First-principles data

compound, space group, case, method, Bader charge of the Cu atom (defect charge -1) [e]
rock-salt PbSe, Fm-3m, Cu on Pb's site, r2SCAN+rVV10, 0.37